Computed values

According to DFT (PBEsol), Zn3TiRh4 (P4/mmm) has a volume of 13.3 Å³/atom.
According to DFT (r2SCAN), ordered CdSe0.4Te0.6 (#160) has a volume of 32.6 Å³/atom.